Relaxed structures from a DFT study of Zr on Si's site near the interface of Hf0.5Zr0.5O2/SiO2 on Si(001)

They can include metastable forms and reference structures, such as a clean host or a free molecule. Learned potentials proposed many of the starting structures, and made any amorphous part.

A periodic cell (H4Hf17O130Si121Zr17), relaxed in r2SCAN:
289
Lattice="10.8885 0 0 0 10.8885 0 1.0861 -0.355 38.0228" pbc="T T T"
O 2.88 8.331 0.039
O 2.646 2.786 0.151
O 8.204 8.187 0.173
Si 9.385 9.3 0.232
Si 1.423 1.738 0.404
Si 3.712 4.002 0.363
Si 7.287 1.895 0.464
Si 7.118 7.018 0.484
Si 1.836 7.183 0.545
Si 3.987 9.468 0.455
Si 9.023 3.644 0.562
Si 2.701 0.127 1.641
Si 8.321 0.107 1.603
Si 5.491 2.913 1.599
Si 5.522 8.235 1.727
Si 0.083 8.261 1.657
Si 10.823 2.812 1.819
Si 8.199 5.446 1.81
Si 2.81 5.548 1.866
Si 4.139 1.483 2.967
Si 9.643 6.854 3.05
Si 6.919 9.644 3.006
Si 9.606 1.351 3.149
Si 1.355 4.194 3.123
Si 6.776 4.179 3.143
Si 1.411 9.634 3.057
Si 4.222 6.887 3.163
Si 5.511 0.105 4.354
Si 2.787 2.807 4.394
Si 8.2 2.77 4.423
Si 8.264 8.249 4.38
Si 2.794 8.272 4.42
Si 10.988 0.048 4.499
Si 10.947 5.548 4.495
Si 5.524 5.538 4.551
Si 1.47 1.445 5.805
Si 6.856 1.423 5.779
Si 4.126 4.148 5.811
Si 9.579 4.145 5.797
Si 1.452 6.906 5.8
Si 6.933 6.911 5.821
Si 4.175 9.629 5.77
Si 9.613 9.567 5.805
Si 8.243 0.065 7.122
Si 5.519 2.792 7.143
Si 2.83 0.09 7.168
Si 10.976 2.802 7.15
Si 2.798 5.538 7.153
Si 8.264 5.519 7.183
Si 10.98 8.227 7.173
Si 5.544 8.268 7.151
Si 4.204 1.442 8.535
Si 9.605 1.421 8.489
Si 6.882 4.142 8.513
Si 1.451 4.181 8.508
Si 4.187 6.875 8.505
Si 9.638 6.869 8.55
Si 1.464 9.588 8.511
Si 6.921 9.611 8.519
Si 10.954 0.042 9.84
Si 2.853 2.85 9.849
Si 5.591 0.088 9.884
Si 8.245 2.771 9.865
Si 5.544 5.511 9.877
Si 10.998 5.51 9.904
Si 2.85 8.242 9.872
Si 8.268 8.241 9.892
Si 1.469 1.437 11.083
Si 9.593 4.139 11.213
Si 1.493 6.882 11.238
Si 6.899 6.871 11.239
Si 4.264 9.587 11.216
Si 6.935 1.418 11.303
Si 4.221 4.165 11.288
Si 9.613 9.597 11.282
Si 2.878 0.141 12.41
Si 10.98 2.713 12.45
Si 8.254 5.517 12.592
Si 2.88 5.575 12.625
Si 11.024 8.24 12.596
Si 8.246 0.023 12.715
Si 5.591 2.791 12.672
Si 5.602 8.236 12.655
Si 1.458 4.091 13.73
Si 1.594 9.662 13.766
Si 4.202 1.357 13.933
Si 9.719 1.373 13.947
Si 9.658 6.868 13.943
Si 6.942 4.167 14.05
Si 4.188 6.956 14.073
Si 6.934 9.536 14.181
Si 2.567 2.569 15.08
Si 10.87 5.24 15.084
Si 0.499 0.24 15.197
Si 8.668 3.018 15.205
Si 3.218 8.816 15.222
Si 5.794 5.808 15.345
Si 5.021 10.453 15.252
Si 8.185 7.896 15.487
O 1.498 1.458 15.637
O 9.773 4.145 15.691
O 6.994 6.825 15.783
H 0.777 5.876 16.157
O 3.055 3.373 16.406
O 8.141 2.23 16.536
O 11.159 10.301 16.599
H 5.278 0.008 16.653
O 2.435 8.676 16.684
O 5.098 5.433 16.767
O 8.872 8.124 16.972
Si 1.251 9.398 17.551
Si 7.859 2.745 18.044
Si 2.591 3.411 17.958
O 6.466 3.569 17.954
O 1.063 4.002 18.049
O 10.014 5.944 17.997
Si 5.309 4.677 18.171
Si 9.762 7.533 18.208
O 11.195 8.282 18.237
O 9.232 3.5 18.514
O 2.685 1.919 18.55
Si 10.507 4.526 18.639
O 3.817 4.234 18.665
O 1.972 10.281 18.698
O 7.486 1.514 18.994
O 5.952 5.608 19.332
Si 2.102 0.782 19.524
O 9.002 7.767 19.648
O 0.611 1.3 19.917
O 6.717 10.083 20.008
O 10.786 4.779 20.203
Si 7.583 0.557 20.28
O 9.18 0.268 20.46
Si 6.458 5.218 20.828
O 2.999 0.595 20.852
Si 10.442 1.039 21.085
O 7.913 4.569 21.065
Si 9.267 8.025 21.235
Hf 6.073 8.803 21.344
O 5.386 4.159 21.47
O 6.467 6.69 21.531
O 10.482 8.957 21.541
O 7.136 1.227 21.67
O 3.354 5.744 21.71
Zr 9.811 4.485 21.837
O 10.109 2.426 21.925
O 4.223 8.223 21.936
O 9.416 6.622 22.093
O 7.946 8.622 22.082
O 2.956 3.126 22.182
Si 3.99 4.349 22.229
O 1.628 7.647 22.21
O 11.099 0.282 22.362
Si 3.104 7.162 22.427
O 5.465 10.278 22.608
Hf 3.248 1.022 22.766
Zr 0.769 9.216 23.142
O 11.411 4.787 23.174
O 2.659 9.962 23.287
Zr 7.688 6.662 23.387
Hf 6.683 0.829 23.563
O 4.987 1.917 23.601
O 1.712 1.788 23.763
O 6.559 5.02 23.829
O 3.943 4.569 23.89
Hf 10.545 1.537 23.995
O 8.52 1.94 24.02
O 8.963 4.875 23.956
O 3.437 7.177 24.102
O 5.965 7.611 24.093
Hf 1.948 3.802 24.215
Zr 4.514 9.195 24.178
O 11.594 7.821 24.74
Zr 10.55 6.009 24.788
O 8.858 7.458 24.841
O 10.746 10.602 24.768
O 6.379 10.119 24.909
Zr 7.603 3.599 25.012
Hf 5.136 5.906 25.021
O 3.828 0.264 25.115
O 11.126 3.059 25.305
O 1.516 5.454 25.511
O 6.682 1.657 25.554
Zr 4.641 2.162 25.75
O 5.696 3.999 25.945
O 2.818 3.003 25.97
Hf 2.27 7.282 26.084
O 3.839 8.719 26.113
O 6.827 6.266 26.333
O 3.898 5.985 26.594
O 8.76 9.712 26.59
O 9.911 5.973 26.668
Hf 10.674 10.4 26.811
Zr 6.941 10.59 26.795
O 1.612 0.74 26.905
O 8.132 3.749 26.894
Hf 8.432 7.56 26.85
O 10.087 1.435 27.048
O 1.404 9.074 26.955
Zr 3.162 10.418 27.025
Hf 1.095 2.686 27.235
O 4.849 0.828 27.369
O 6.653 8.747 27.628
Zr 6.618 4.927 27.915
O 2.039 6.832 28.128
O 10.083 7.865 28.144
O 7.428 1.122 28.178
O 10.529 3.894 28.243
Hf 9.003 2.496 28.338
O 2.38 3.725 28.46
O 5.032 3.673 28.484
Zr 3.496 5.424 28.576
O 8.133 6.178 28.6
Hf 10.07 5.815 28.84
O 10.725 10.296 28.878
O 5.332 6.393 28.96
O 2.865 9.692 29.044
Zr 0.929 8.461 29.072
Zr 5.755 1.866 29.211
O 1.05 1.817 29.389
O 7.49 3.538 29.376
Hf 5.955 8.318 29.489
O 5.56 10.4 29.663
O 3.872 1.431 29.892
O 11.243 6.817 30.207
O 9.351 1.841 30.255
Hf 2.514 2.834 30.349
O 7.604 8.276 30.431
O 3.072 4.994 30.538
Zr 10.99 0.44 30.599
Hf 3.803 10.374 30.64
O 9.663 4.659 30.815
O 11.723 9.278 30.979
O 6.134 2.291 31.119
O 4.616 8.498 31.065
Zr 8.085 3.135 31.347
O 2.024 0.809 31.616
O 1.135 3.545 31.722
Si 10.704 4.428 32.036
Si 7.898 8.254 32.023
Hf 11.304 7.738 32.234
O 9.982 0.2 32.328
O 3.665 3.199 32.286
O 6.995 4.563 32.346
O 9.316 7.58 32.254
O 2.49 7.076 32.384
Zr 2.777 4.966 32.518
O 7.692 9.764 32.572
O 7.76 1.576 32.717
O 6.666 7.377 32.691
O 2.959 9.639 32.743
O 4.29 0.715 32.843
O 11.419 5.656 32.788
Si 2.71 0.325 33.041
O 4.766 5.945 32.979
Hf 4.084 7.933 33.013
Si 8.559 0.168 33.054
Zr 5.548 2.245 33.145
O 9.765 3.529 33.074
Si 6.404 5.797 33.194
O 11.133 8.779 33.94
O 1.913 0.734 34.357
O 5.236 3.824 34.367
O 7.182 5.852 34.619
O 8.605 0.096 34.68
Si 9.861 3.433 34.744
O 6.261 1.375 34.882
O 2.995 5.147 34.857
O 3.532 7.684 34.968
O 11.313 2.777 35.13
O 8.612 2.616 35.285
O 9.634 4.931 35.285
O 9.272 7.465 35.33
O 3.105 2.717 35.448
O 11.866 6.896 35.45
Si 10.775 8.114 35.352
Si 7.747 1.242 35.469
Si 1.737 1.869 35.508
Si 4.088 3.996 35.455
Si 8.489 6.064 35.552
Si 2.545 6.585 35.616
O 10.92 9.093 36.67
O 4.814 4.304 36.868
O 1.715 1.17 36.974
O 7.814 0.946 37.058
O 7.872 5.988 37.054
O 2.617 6.093 37.15
H 5.68 9.667 37.239
H 10.619 3.754 37.277

A periodic cell (H4Hf17O130Si121Zr17), relaxed in HSE06:
289
Lattice="10.8885 0 0 0 10.8885 0 1.0861 -0.355 38.0228" pbc="T T T"
O 3.004 8.247 0.018
O 8.31 8.115 0.246
O 2.841 2.702 0.319
Si 9.458 9.262 0.295
Si 1.992 7.031 0.412
Si 1.575 1.698 0.511
Si 7.193 6.967 0.512
Si 4.085 9.38 0.487
Si 7.467 1.798 0.643
Si 3.997 3.828 0.566
Si 9.143 3.558 0.682
Si 0.225 8.128 1.581
Si 2.808 0.025 1.698
Si 8.457 0.003 1.748
Si 5.664 2.74 1.817
Si 8.273 5.378 1.844
Si 5.618 8.171 1.782
Si 0.065 2.741 1.917
Si 2.957 5.474 1.851
Si 9.759 6.782 3.038
Si 4.24 1.335 3.081
Si 1.503 9.504 3.057
Si 7.012 9.554 3.087
Si 9.746 1.274 3.245
Si 1.502 4.139 3.156
Si 6.921 4.106 3.247
Si 4.322 6.809 3.198
Si 2.894 2.724 4.441
Si 2.891 8.185 4.45
Si 8.382 8.153 4.409
Si 5.612 -0.01 4.451
Si 8.335 2.695 4.503
Si 0.166 5.479 4.505
Si 0.227 10.818 4.538
Si 5.618 5.463 4.599
Si 6.959 1.348 5.829
Si 1.574 1.354 5.839
Si 9.706 4.078 5.84
Si 1.543 6.831 5.827
Si 4.262 9.526 5.829
Si 9.709 9.482 5.838
Si 4.224 4.069 5.853
Si 7.038 6.83 5.854
Si 2.927 0.009 7.206
Si 8.341 -0.015 7.153
Si 5.613 2.716 7.178
Si 11.081 2.715 7.181
Si 8.364 5.439 7.212
Si 2.884 5.46 7.178
Si 11.071 8.147 7.202
Si 5.641 8.176 7.189
Si 9.693 1.348 8.514
Si 1.541 4.103 8.532
Si 6.972 4.07 8.536
Si 4.271 6.794 8.531
Si 1.547 9.516 8.535
Si 7.008 9.538 8.542
Si 4.292 1.371 8.563
Si 9.723 6.797 8.574
Si 5.674 0.017 9.9
Si 11.035 -0.032 9.86
Si 8.325 2.696 9.882
Si 2.936 2.777 9.871
Si 5.624 5.432 9.894
Si 11.078 5.433 9.917
Si 2.93 8.17 9.887
Si 8.349 8.169 9.908
Si 1.544 1.369 11.096
Si 9.664 4.073 11.218
Si 1.566 6.812 11.244
Si 6.968 6.808 11.243
Si 4.335 9.526 11.222
Si 7.006 1.35 11.315
Si 4.297 4.095 11.303
Si 9.687 9.528 11.294
Si 2.952 0.078 12.42
Si 11.042 2.645 12.448
Si 2.949 5.51 12.626
Si 8.32 5.455 12.587
Si 5.663 8.174 12.649
Si 11.092 8.167 12.598
Si 8.311 -0.047 12.717
Si 5.659 2.72 12.681
Si 1.513 4.033 13.718
Si 1.655 9.6 13.76
Si 4.263 1.3 13.947
Si 9.769 1.315 13.941
Si 9.711 6.809 13.94
Si 6.997 4.119 14.037
Si 4.241 6.913 14.062
Si 6.984 9.472 14.167
Si 2.607 2.51 15.071
Si 10.919 5.176 15.071
Si 0.546 0.18 15.173
Si 8.711 2.967 15.186
Si 3.269 8.766 15.226
Si 5.08 10.389 15.25
Si 5.84 5.763 15.322
Si 8.223 7.842 15.466
O 1.548 1.39 15.609
O 9.826 4.08 15.67
O 7.045 6.763 15.777
H 0.819 5.803 16.153
O 3.039 3.327 16.406
O 8.153 2.199 16.513
O 11.197 10.245 16.572
H 5.355 -0.073 16.651
O 5.099 5.398 16.724
O 2.485 8.646 16.692
O 8.903 8.108 16.944
Si 1.283 9.359 17.538
O 6.46 3.554 17.911
Si 7.848 2.729 18.008
Si 2.57 3.388 17.95
O 10.017 5.929 17.977
O 1.052 3.994 18.062
Si 5.295 4.649 18.13
Si 9.779 7.518 18.185
O 11.221 8.246 18.219
O 9.21 3.491 18.489
O 2.637 1.906 18.562
O 3.809 4.206 18.633
Si 10.487 4.511 18.626
O 1.966 10.259 18.692
O 7.455 1.507 18.958
O 5.92 5.585 19.293
Si 2.053 0.76 19.519
O 9.004 7.766 19.613
O 11.441 1.248 19.909
O 6.648 10.089 19.965
Si 7.519 0.555 20.244
O 10.717 4.761 20.196
O 9.109 0.263 20.45
Si 6.379 5.219 20.804
O 2.934 0.599 20.855
Si 10.37 1.034 21.071
O 7.824 4.571 21.073
Si 9.202 8.018 21.206
Hf 5.993 8.808 21.292
O 5.29 4.18 21.443
O 6.372 6.695 21.491
O 7.057 1.23 21.625
O 10.389 8.96 21.569
O 3.261 5.773 21.677
Zr 9.721 4.488 21.809
O 10.036 2.43 21.892
O 4.145 8.248 21.896
O 7.862 8.604 22.021
O 9.325 6.614 22.059
O 2.86 3.166 22.166
Si 3.899 4.383 22.201
O 1.551 7.689 22.175
O 10.994 0.284 22.368
Si 3.021 7.195 22.388
O 5.417 10.271 22.575
Hf 3.136 1.05 22.764
O 11.289 4.823 23.147
Zr 0.692 9.233 23.132
Zr 7.594 6.677 23.338
O 2.579 9.974 23.255
Hf 6.59 0.856 23.513
O 4.894 1.941 23.547
O 1.59 1.84 23.713
O 6.466 5.056 23.805
O 3.85 4.605 23.857
O 8.86 4.903 23.935
Hf 10.445 1.558 23.975
O 8.418 1.977 23.991
O 3.353 7.211 24.056
O 5.88 7.639 24.051
Zr 4.433 9.209 24.121
Hf 1.846 3.851 24.164
Zr 10.439 6.046 24.749
O 11.488 7.845 24.699
O 8.753 7.482 24.785
O 10.681 10.653 24.794
O 6.252 10.171 24.891
O 3.695 0.33 25.045
Zr 7.492 3.638 24.977
Hf 5.045 5.944 25.001
O 11.031 3.097 25.269
O 6.571 1.703 25.499
O 1.398 5.491 25.464
Zr 4.539 2.218 25.665
O 2.718 3.034 25.896
O 5.589 4.035 25.906
O 3.719 8.772 26.035
Hf 2.162 7.319 26.053
O 6.725 6.314 26.311
O 3.775 6.05 26.542
O 8.65 9.807 26.54
O 9.813 6.039 26.631
Zr 6.85 -0.217 26.74
O 8.026 3.795 26.844
Hf 8.323 7.643 26.794
Hf 10.568 10.455 26.84
O 1.307 9.145 26.908
Zr 3.046 10.467 26.929
O 1.512 0.807 26.956
O 10.009 1.503 27.057
Hf 0.985 2.753 27.169
O 4.717 0.875 27.282
O 6.551 8.85 27.585
Zr 6.563 4.991 27.913
O 10.026 7.988 28.026
O 7.288 1.228 28.137
O 1.907 6.871 28.088
O 10.453 3.97 28.22
Hf 8.9 2.582 28.318
O 2.336 3.706 28.387
O 5.019 3.703 28.483
Zr 3.393 5.463 28.543
O 8.051 6.351 28.529
Hf 9.973 5.922 28.76
O 5.231 6.436 28.89
O 2.776 9.691 28.933
O 10.65 10.371 28.936
Zr 0.851 8.543 29.039
Zr 5.536 1.8 29.113
O 7.641 3.855 29.357
Hf 5.814 8.37 29.433
O 0.899 1.905 29.545
O 5.371 10.461 29.614
O 3.713 1.47 29.92
O 9.216 1.887 30.237
O 11.054 6.985 30.166
Hf 2.4 2.978 30.33
O 2.859 5.13 30.41
O 7.422 8.326 30.441
Hf 3.585 10.358 30.588
Zr 10.899 0.504 30.681
O 6.178 2.434 30.864
O 9.652 4.685 30.914
O 4.482 8.523 30.982
O 0.922 9.406 30.978
Zr 8.096 3.257 31.277
O 2.02 0.887 31.733
O 1.157 3.694 31.843
O 3.702 3.45 32.042
Si 7.744 8.436 32.018
Si 10.68 4.511 32.142
Hf 11.214 7.87 32.232
O 6.872 4.643 32.274
O 2.454 7.224 32.321
O 9.229 7.938 32.256
O 9.742 0.321 32.36
O 7.425 9.959 32.479
Zr 2.66 5.175 32.569
Zr 5.383 2.684 32.725
O 7.551 1.798 32.759
O 11.288 5.856 32.751
O 6.593 7.49 32.76
O 3.202 9.841 32.776
Si 8.278 0.348 33.039
O 4.744 5.997 33.031
Hf 4.085 7.992 33.032
Si 2.816 0.497 33.127
O 4.326 1.084 33.105
O 9.857 3.58 33.223
Si 6.386 5.87 33.22
O 11.223 8.75 34.019
O 5.443 3.811 34.369
O 2.005 0.835 34.454
O 2.473 5.249 34.518
O 7.313 5.87 34.554
O 8.156 0.186 34.661
Si 10.046 3.456 34.885
O 3.478 7.647 34.907
O 11.55 2.89 35.266
O 9.322 7.49 35.349
O 8.826 2.557 35.405
O 9.712 4.94 35.419
Si 2.499 6.499 35.542
Si 10.806 8.179 35.462
O 6.181 1.758 35.635
Si 2.006 1.972 35.62
O 3.501 2.634 35.595
Si 8.558 6.086 35.576
Si 7.774 1.358 35.707
Si 5.098 3.018 35.72
O 11.894 7.05 35.836
O 10.818 9.239 36.726
O 5.453 3.876 37.041
O 2.903 5.914 37.009
O 1.902 1.237 37.063
O 7.895 6.027 37.057
O 8.076 0.864 37.202
H 5.808 9.609 37.3
H 10.704 3.612 37.37

A periodic cell (H4Hf17O130Si121Zr17, charge -1, net moment 1 μB), relaxed in HSE06:
289
Lattice="10.8885 0 0 0 10.8885 0 1.0861 -0.355 38.0228" pbc="T T T"
O 3.006 8.246 0.019
O 8.31 8.111 0.23
O 2.841 2.705 0.294
Si 9.455 9.261 0.314
Si 1.992 7.036 0.434
Si 1.579 1.699 0.523
Si 7.194 6.968 0.531
Si 4.084 9.378 0.508
Si 3.995 3.827 0.58
Si 7.459 1.801 0.665
Si 9.138 3.554 0.701
Si 0.222 8.13 1.599
Si 2.807 0.027 1.713
Si 8.451 0.002 1.762
Si 5.658 2.743 1.835
Si 5.618 8.17 1.8
Si 0.067 2.739 1.927
Si 8.271 5.379 1.861
Si 2.956 5.474 1.865
Si 4.237 1.338 3.1
Si 9.756 6.782 3.056
Si 1.5 9.508 3.073
Si 7.011 9.553 3.107
Si 1.499 4.139 3.173
Si 4.32 6.809 3.216
Si 9.745 1.272 3.258
Si 6.915 4.11 3.265
Si 8.382 8.153 4.423
Si 5.61 -0.008 4.463
Si 2.89 2.726 4.454
Si 8.332 2.696 4.505
Si 0.164 5.481 4.517
Si 2.888 8.188 4.457
Si 5.614 5.466 4.614
Si 0.226 10.819 4.55
Si 6.959 1.352 5.837
Si 9.7 4.077 5.847
Si 1.542 6.834 5.836
Si 4.258 9.527 5.838
Si 1.572 1.356 5.851
Si 4.221 4.069 5.865
Si 7.036 6.833 5.867
Si 9.709 9.482 5.85
Si 8.34 -0.012 7.15
Si 2.925 0.011 7.208
Si 5.612 2.717 7.177
Si 11.077 2.718 7.179
Si 8.362 5.44 7.212
Si 2.882 5.463 7.176
Si 11.071 8.148 7.204
Si 5.638 8.179 7.188
Si 9.69 1.352 8.511
Si 1.537 4.107 8.528
Si 6.97 4.071 8.534
Si 4.267 6.798 8.529
Si 1.546 9.518 8.537
Si 7.006 9.542 8.538
Si 4.29 1.373 8.563
Si 9.721 6.798 8.573
Si 11.032 -0.028 9.846
Si 5.673 0.018 9.889
Si 8.323 2.7 9.869
Si 2.933 2.781 9.855
Si 5.621 5.436 9.88
Si 11.076 5.435 9.905
Si 2.931 8.173 9.877
Si 8.347 8.174 9.892
Si 1.541 1.373 11.08
Si 9.662 4.076 11.206
Si 1.565 6.815 11.232
Si 6.966 6.811 11.225
Si 4.336 9.525 11.212
Si 7.007 1.353 11.301
Si 4.294 4.097 11.288
Si 9.683 9.533 11.278
Si 2.95 0.082 12.394
Si 11.041 2.647 12.426
Si 2.948 5.512 12.607
Si 8.32 5.461 12.56
Si 5.663 8.173 12.63
Si 11.089 8.173 12.577
Si 8.311 -0.044 12.698
Si 5.656 2.725 12.656
Si 1.509 4.035 13.7
Si 1.653 9.606 13.739
Si 4.259 1.306 13.923
Si 9.768 1.322 13.924
Si 9.707 6.813 13.919
Si 6.998 4.125 14.008
Si 4.239 6.914 14.046
Si 6.984 9.473 14.146
Si 2.604 2.512 15.047
Si 10.913 5.18 15.046
Si 0.547 0.188 15.149
Si 8.711 2.979 15.16
Si 3.269 8.771 15.199
Si 5.076 10.393 15.219
Si 5.846 5.763 15.297
Si 8.219 7.844 15.444
O 1.549 1.395 15.606
O 9.823 4.088 15.669
O 7.044 6.765 15.775
H 0.808 5.806 16.135
O 3.043 3.323 16.393
O 8.142 2.219 16.497
H 5.348 -0.072 16.624
O 11.195 10.255 16.558
O 5.122 5.378 16.711
O 2.488 8.652 16.677
O 8.897 8.109 16.936
Si 1.283 9.365 17.511
Si 2.573 3.39 17.93
Si 7.854 2.725 17.995
O 6.455 3.533 17.959
O 10.019 5.935 17.985
O 1.055 3.996 18.057
Si 5.296 4.645 18.121
Si 9.78 7.527 18.167
O 11.221 8.256 18.209
O 9.211 3.492 18.488
O 2.637 1.914 18.562
O 3.806 4.212 18.624
Si 10.489 4.512 18.61
O 1.963 10.26 18.681
O 7.497 1.485 18.943
O 5.913 5.588 19.291
Si 2.049 0.76 19.501
O 9.015 7.776 19.611
O 11.436 1.246 19.902
O 6.653 10.089 19.968
Si 7.526 0.555 20.241
O 10.719 4.752 20.188
O 9.11 0.25 20.485
O 2.926 0.6 20.846
Si 6.376 5.215 20.795
Si 10.378 1.031 21.073
O 7.824 4.571 21.077
Si 9.206 8.015 21.202
Hf 5.997 8.801 21.283
O 5.29 4.178 21.444
O 6.369 6.688 21.493
O 7.047 1.24 21.615
O 10.385 8.959 21.592
O 3.262 5.774 21.681
Zr 9.726 4.487 21.796
O 10.044 2.426 21.899
O 4.148 8.247 21.905
O 7.861 8.593 22.018
O 9.33 6.61 22.056
O 2.857 3.167 22.165
Si 3.899 4.382 22.199
O 1.554 7.69 22.182
O 11.02 0.288 22.368
Si 3.024 7.195 22.393
O 5.431 10.261 22.574
Hf 3.13 1.05 22.749
O 11.29 4.82 23.149
Zr 0.698 9.235 23.139
Zr 7.596 6.668 23.332
O 2.589 9.975 23.258
Hf 6.592 0.856 23.503
O 4.889 1.93 23.542
O 1.598 1.842 23.721
O 6.467 5.05 23.808
O 3.853 4.601 23.857
O 8.862 4.901 23.939
Hf 10.451 1.561 23.973
O 8.422 1.972 23.991
O 3.356 7.208 24.061
O 5.884 7.632 24.056
Zr 4.44 9.207 24.121
Hf 1.849 3.851 24.168
Zr 10.44 6.046 24.748
O 11.49 7.847 24.706
O 8.753 7.479 24.783
O 10.684 10.655 24.795
O 6.256 10.171 24.89
Zr 7.495 3.635 24.979
Hf 5.048 5.94 25.004
O 3.699 0.325 25.058
O 11.034 3.093 25.274
O 6.571 1.703 25.493
O 1.4 5.492 25.466
Zr 4.539 2.21 25.662
O 2.722 3.034 25.902
O 5.592 4.031 25.909
O 3.723 8.769 26.039
Hf 2.166 7.317 26.059
O 6.726 6.313 26.315
O 3.778 6.046 26.545
O 8.655 9.806 26.54
O 9.816 6.041 26.631
Zr 6.853 -0.216 26.74
O 8.029 3.793 26.847
Hf 8.327 7.64 26.793
Hf 10.573 10.454 26.843
O 1.313 9.144 26.915
Zr 3.052 10.464 26.938
O 1.518 0.804 26.958
O 10.013 1.5 27.064
Hf 0.99 2.75 27.176
O 4.724 0.876 27.287
O 6.555 8.853 27.589
Zr 6.566 4.99 27.915
O 10.028 7.988 28.028
O 7.292 1.229 28.136
O 1.915 6.872 28.093
O 10.456 3.971 28.221
Hf 8.904 2.582 28.325
O 2.337 3.707 28.393
O 5.02 3.708 28.487
O 8.054 6.35 28.531
Zr 3.399 5.461 28.551
Hf 9.976 5.921 28.765
O 5.236 6.439 28.893
O 2.78 9.694 28.947
O 10.652 10.372 28.936
Zr 0.851 8.542 29.048
Zr 5.544 1.807 29.119
O 7.638 3.849 29.359
Hf 5.819 8.372 29.44
O 0.901 1.906 29.542
O 5.383 10.466 29.62
O 3.718 1.472 29.916
O 9.217 1.887 30.241
O 11.059 6.979 30.165
Hf 2.404 2.976 30.337
O 2.873 5.121 30.417
O 7.425 8.322 30.448
Hf 3.599 10.364 30.597
Zr 10.9 0.505 30.685
O 6.17 2.444 30.875
O 9.652 4.685 30.912
O 4.49 8.527 30.987
O 0.903 9.402 30.984
Zr 8.092 3.259 31.288
O 2.015 0.886 31.728
O 1.155 3.693 31.842
Si 7.745 8.428 32.027
O 3.702 3.438 32.057
Si 10.678 4.51 32.144
O 6.878 4.644 32.282
O 2.455 7.218 32.321
O 9.23 7.926 32.258
Hf 11.215 7.87 32.251
O 9.744 0.322 32.363
O 7.433 9.953 32.486
Zr 2.663 5.168 32.585
Zr 5.384 2.67 32.748
O 7.55 1.791 32.755
O 11.289 5.852 32.753
O 6.593 7.486 32.767
O 3.178 9.83 32.772
Si 8.281 0.345 33.048
O 4.743 5.997 33.031
Hf 4.08 7.988 33.041
Si 2.808 0.489 33.124
O 4.328 1.054 33.07
O 9.854 3.579 33.221
Si 6.385 5.865 33.235
O 11.214 8.754 34.026
O 5.438 3.825 34.37
O 2.009 0.837 34.451
O 2.479 5.254 34.525
O 7.31 5.87 34.566
O 8.156 0.188 34.667
Si 10.047 3.457 34.89
O 3.474 7.648 34.908
O 11.553 2.89 35.255
O 9.318 7.491 35.347
O 8.824 2.556 35.395
O 9.71 4.943 35.413
Si 10.799 8.183 35.477
O 6.178 1.765 35.603
Si 2.009 1.972 35.626
O 3.504 2.636 35.574
Si 8.556 6.087 35.593
Si 2.498 6.501 35.559
Si 7.771 1.361 35.717
Si 5.098 3.028 35.728
O 11.888 7.046 35.824
O 10.82 9.239 36.735
O 5.46 3.876 37.046
O 2.899 5.921 37.02
O 1.909 1.238 37.062
O 7.896 6.023 37.068
O 8.06 0.881 37.211
H 5.806 9.607 37.317
H 10.681 3.601 37.377
